DFT results

Crystal; Symmetry; Case; Functional; Remark; Result; measured
monoclinic ZrTi4Ir; #12; (001) biaxial strain, ε = +1.5%; DFT-r2SCAN; -; "density of states within about 0.2 eV of the Fermi level 0.967 states/eV per atom; energy relative to the unstrained cell 5.066 meV/atom; mean in-plane stress, positive in tension 3.542 GPa"; -
trigonal Au3InBi; #156; (0001) biaxial strain, ε = +2%; PET-OMat-S (machine-learned potential); -; "energy relative to the unstrained cell 3.798 meV/atom; mean in-plane stress, positive in tension 1.262 GPa"; -
tetragonal Ti2SiPTe2; #115; -; LAK; -; density of states within about 0.2 eV of the Fermi level 0.296 states/eV per atom; -
hexagonal TiVInC; #186; -; DFT-HSE06; -; bulk modulus 148 GPa; -
hexagonal Cu3Bi; #194; -; PET-OMAD-S (machine-learned potential); -; volume 16 Å³ per atom; -
orthorhombic Ca3LaSe4; #65; -0.75% [010] uniaxial strain; DFT-r2SCAN; -; "lattice constant a 8.491 Å; lattice constant b 11.88 Å; lattice constant c 4.219 Å; density 4.486 g/cm³; mean distance to the nearest neighbour 2.958 Å; shortest distance from La to its first shell of neighbours 3.005 Å"; -
tetragonal SrGaAlS4; #125; -; DFT-r2SCAN; -; mean electron effective mass 0.40 electron masses; -
rhombohedral Ag3Mn3VS8; #166; constrained to the Ag3Mn3VSe8 lattice; PBEsol+DMFT; -; "largest lasting moment of a d shell in the paramagnet 3.919 μB; largest instantaneous moment of a d shell 4.047 μB"; -
trigonal HfZrNbN3; #156; -; DFT-r2SCAN; -; density of states within about 0.2 eV of the Fermi level 0.331 states/eV per atom; -
PbHgSe2; C2/m; -; DFT-r2SCAN; -; "lattice constant a 13.95 Å; lattice constant b 4.208 Å; lattice constant c 7.295 Å; density 8.867 g/cm³; mean distance to the nearest neighbour 2.930 Å; β of the conventional cell 98.43 °"; -
monoclinic Cu2In3Bi2; #12; -; r²SCAN+SOC; -; density of states within about 0.2 eV of the Fermi level 0.351 states/eV per atom; -
tetragonal CaPbSeS; #99; -; DFT-HSE06; -; formation energy -1.4 eV per atom; -
rhombohedral Ag; #166; -; HISS+SOC; -; theoretical band gap 0.0 eV; Ag (phase not stated): band gap 0 eV (a metal, no gap)
orthorhombic Ba3SiS; #74; -; SG4; -; volume 39 Å³ per atom; -
rhombohedral HgSe; #160; constrained to the CdSe lattice; DFT-PBEsol; -; bulk modulus 59 GPa; unstrained HgSe (F-43m): bulk modulus 48.3 GPa
orthorhombic K4Au2PBi; #38; -; DFT-r2SCAN; -; theoretical smallest direct gap 1.264 eV; -
monoclinic C4H8Cl2N8Zn; #14; under an applied pressure of 3 GPa; DD-RSH-CAM; -; theoretical smallest direct gap 7.596 eV; -
tetragonal YPt2B2C; #139; +2% [001] uniaxial strain; DFT-r2SCAN; -; "density of states within about 0.2 eV of the Fermi level 0.351 states/eV per atom; energy relative to the unstrained cell 5.045 meV/atom; uniaxial stress, positive in tension 6.296 GPa"; -
hexagonal YIr3Si2; #191; -; AM05; -; density of states within about 0.2 eV of the Fermi level 0.313 states/eV per atom; -
orthorhombic AgCo5Al6; #65; -; DFT-r2SCAN; doubtful; volume 12 Å³ per atom; -
monoclinic Pd5Ni; #12; -; EAM (force field); -; volume 14 Å³ per atom; -
N-Nb2O5; C2/m; -2.4% biaxial strain in the (001) plane; r²SCAN+D3(BJ)-ATM; -; mean electron effective mass 0.78 electron masses; unstrained Nb2O5 (phase not stated): electron mass 3 m_e (density-of-states)
tetragonal Sn2SiGeO8; #119; -; DFT-HSE06; -; volume 11 Å³ per atom; -
double perovskite Ba2InNbO6; -; -; DFT-HSE06; -; formation energy -2.8 eV per atom; -